Computed values

* amorphous SiO2 with 4.1 OH/nm², H2O adsorbed on a full inhibitor layer of butylphosphonic acid (bound by BuPO3H2 + OH* → PC4H10O3* + H2O; 3.4 per nm²), lateral cell area 1.45 nm², under 10 Pa of gas: transition-state theory on r2SCAN+rVV10 (remark: this method missed its lab check on layers' densities and losses; one patch of a glass that a learned potential made; the slab has a lower form) log10 of the equilibrium fractional coverage by the intact molecule at 250 °C, ignoring reactions -3.9
* bare (110) face of tungsten, HfCl4 adsorbed on a full inhibitor layer of dichlorodimethylsilane (bound by SiMe2Cl2 → SiC2H6* + 2 Cl*; 2.0 per nm²), lateral cell area 1.48 nm², under 10 Pa of gas: transition-state theory on r2SCAN+rVV10 (remark: not checked against measurements; the inhibitors move aside, over an unknown barrier; with estimated vibrations) log10 of the equilibrium fractional coverage by the intact molecule at 250 °C, ignoring reactions -3.7
* bare (110) face of molybdenum, bis(ethylbenzene)molybdenum adsorbed on a full inhibitor layer of butanal (bound by butanal → C4H7O* + ½ H2; 5.9 per nm²), lateral cell area 1.54 nm², under 10 Pa of gas: transition-state theory on optB88-vdW//r2SCAN+rVV10 (remark: not checked against measurements; with estimated vibrations) log10 of the equilibrium fractional coverage by the intact molecule at 250 °C, ignoring reactions -7.0
* amorphous Si3N4 with 4.3×10¹⁴ cm⁻² NH2 and 4.3×10¹⁴ cm⁻² NH, bis(dimethylamino)dimethylsilane adsorbed, lateral cell area 1.16 nm², under 10 Pa of gas: transition-state theory on HSE06-D3(BJ)//r2SCAN+rVV10 (remark: not checked against measurements; one patch of a glass that a learned potential made; the slab has a lower form) log10 of the equilibrium fractional coverage by the intact molecule at 250 °C, ignoring reactions -7.2
* amorphous Al2O3 with 7.2 OH/nm², trimethylgallium adsorbed on a full inhibitor layer of aniline (bound by aniline + OH* → C6H6N* + H2O; 4.5 per nm²), less one molecule per cell,, lateral cell area 1.11 nm², under 10 Pa of gas: transition-state theory on HSE06-D3(BJ)//r2SCAN+rVV10 (remark: not checked against measurements; one patch of a glass that a learned potential made; the slab has a lower form; with estimated vibrations) log10 of the equilibrium fractional coverage by the intact molecule at 250 °C, ignoring reactions -4.1
* bare (0001) face of ruthenium, MoCl5 adsorbed on a full inhibitor layer of pyridine (bound by pyridine → pyridine*; 2.5 per nm²), lateral cell area 1.57 nm², under 10 Pa of gas: transition-state theory on rev-vdW-DF2//r2SCAN+rVV10 (remark: not checked against measurements; with estimated vibrations) log10 of the equilibrium fractional coverage by the intact molecule at 400 °C, ignoring reactions -3.2
* bare TiN(100), (1-ethyl-1,4-cyclohexadiene)(ethylbenzene)ruthenium adsorbed on a full inhibitor layer of acetic acid (bound by AcOH → C2H3O2* + ½ H2; 5.6 per nm²), less one molecule per cell,, 1.78 nm² cell, gas at 10 Pa: transition-state theory on rev-vdW-DF2//r2SCAN+rVV10 (remark: not checked against measurements; with estimated vibrations) log10 of the equilibrium fractional coverage by the intact molecule at 250 °C, ignoring reactions -7.5
* amorphous HfO2 with 6.7 OH per nm², HfCl4 adsorbed on a full inhibitor layer of pyrrole (bound by pyrrole + OH* → C4H4N* + H2O; 3.3 per nm²), 1.19 nm² cell, gas at 10 Pa: transition-state theory on r2SCAN+rVV10 (remark: not checked against measurements; one patch of a glass that a learned potential made; with estimated vibrations) log10 of the equilibrium fractional coverage by the intact molecule at 250 °C, ignoring reactions -5.2
* bare (111) face of copper, bis(ethylcyclopentadienyl)ruthenium adsorbed on a full inhibitor layer of trichloro(propyl)silane (bound by Si(nPr)Cl3 → SiC3H7Cl2* + Cl*; 2.0 per nm²), less one molecule per cell,, lateral cell area 1.48 nm², under 10 Pa of gas: transition-state theory on rev-vdW-DF2//r2SCAN+rVV10 (remark: not checked against measurements; with estimated vibrations) log10 of the equilibrium fractional coverage by the intact molecule at 250 °C, ignoring reactions -4.9